Simulation summary

At the DFT-r2SCAN level, TmMgSn (I4/mmm) shows a closest Mg–Sn contact distance of 3.06 Å and a closest Tm–Sn contact distance of 3.08 Å.
According to r²SCAN+rVV10, CsRbIn2I6 (R3) has a closest In–I contact distance of 2.94 Å, a closest Rb–I contact distance of 3.76 Å and a closest Cs–I contact distance of 3.86 Å.
At the DFT-r2SCAN level, Ni3RuB2 (C2/m) shows a shortest B–B bond length of 1.88 Å, a closest Ni–B contact distance of 2.00 Å and a closest Ru–B contact distance of 2.22 Å.
According to DFT-r2SCAN, NbMnCoIr (Pmmm) has a closest Mn–Co contact distance of 2.65 Å and a closest Nb–Ir contact distance of 2.65 Å.
According to DFT-r2SCAN, La4PtSn8 (Pmm2) has a closest Pt–Sn contact distance of 2.62 Å, a shortest Sn–Sn bond length of 2.90 Å and a closest La–Sn contact distance of 3.32 Å.
At the DFT-r2SCAN level, Y2ScCu (Pnma) shows a closest Sc–Cu contact distance of 2.60 Å and a closest Y–Cu contact distance of 2.84 Å.
At the DFT-r2SCAN level, Gd3YAl4O12 (Pm) shows a closest Al–O contact distance of 1.90 Å, a closest Y–O contact distance of 2.27 Å and a closest Gd–O contact distance of 2.29 Å.
According to DFT-r2SCAN, NbPd15Zn4 (P4/mmm) has a closest Pd–Zn contact distance of 2.71 Å, a shortest Pd–Pd bond length of 2.73 Å and a closest Nb–Pd contact distance of 2.75 Å.
According to DFT-r2SCAN, SrCrN3 (Cmcm) has a shortest N–N bond length of 1.29 Å, a closest Cr–N contact distance of 1.77 Å and a closest Sr–N contact distance of 2.65 Å.
According to DFT-r2SCAN, CaMg8Al4 (I4/mmm) has a shortest Al–Al bond length of 2.82 Å, a closest Mg–Al contact distance of 2.88 Å, a shortest Mg–Mg bond length of 2.96 Å and a closest Ca–Mg contact distance of 3.49 Å.
According to r²SCAN+U, KZnMoF6 (Imma) has a closest Zn–F contact distance of 1.92 Å, a closest Mo–F contact distance of 2.06 Å and a closest K–F contact distance of 2.62 Å.
At the r²SCAN+U level, Na2NiGaO4 (P2/m) shows a closest Ni–O contact distance of 1.93 Å, a closest Ga–O contact distance of 1.97 Å and a closest Na–O contact distance of 2.31 Å.
At the DFT-r2SCAN level, Au6Al2Sn (C2/m) shows a closest Au–Al contact distance of 2.59 Å and a closest Au–Sn contact distance of 2.82 Å.
At the r²SCAN+rVV10 level, C2H8Li2N10O3 (P-1) shows a closest O–H contact distance of 0.97 Å, a closest N–H contact distance of 1.02 Å, a shortest N–N bond length of 1.30 Å, a closest C–N contact distance of 1.33 Å and a closest Li–O contact distance of 1.90 Å.
According to DFT-r2SCAN, IrAuZn2 (P4/mmm) has a closest Ir–Zn contact distance of 2.61 Å and a closest Au–Zn contact distance of 2.72 Å.
According to DFT-r2SCAN, Ca6Ni2In (Immm) has a shortest Ni–Ni bond length of 2.28 Å, a closest Ca–Ni contact distance of 2.90 Å and a closest Ca–In contact distance of 3.20 Å.
According to r²SCAN+rVV10, CsTcH2Br8 (P-1) has a closest H–Br contact distance of 1.49 Å, a closest Tc–Br contact distance of 2.49 Å and a closest Cs–Br contact distance of 3.61 Å.
At the r²SCAN+rVV10 level, Na2Cd3Br8 (C2/m) shows a closest Cd–Br contact distance of 2.72 Å and a closest Na–Br contact distance of 2.83 Å.
According to r²SCAN+rVV10, GdZrSb (I4/mmm) has a shortest Zr–Zr bond length of 3.02 Å, a closest Zr–Sb contact distance of 3.05 Å and a closest Gd–Sb contact distance of 3.13 Å.
At the DFT-r2SCAN level, ScRhAgIn (F-43m) shows a closest Rh–In contact distance of 2.84 Å and a closest Sc–Ag contact distance of 2.84 Å.
At the r²SCAN+U level, LuNpO3 (Pnma) shows a closest Lu–O contact distance of 2.20 Å and a closest Np–O contact distance of 2.31 Å.
According to r²SCAN+rVV10, Ba4PdPt (C2/c) has a closest Ba–Pt contact distance of 3.04 Å and a closest Ba–Pd contact distance of 3.07 Å.
At the r²SCAN+rVV10 level, Y8PtTe4S3 (R-3m) shows a closest Y–Pt contact distance of 2.77 Å, a closest Y–S contact distance of 2.78 Å and a closest Y–Te contact distance of 3.10 Å.
At the DFT-r2SCAN level, Ti3Co2In (P4/mmm) shows a closest Ti–Co contact distance of 2.55 Å and a shortest In–In bond length of 2.94 Å.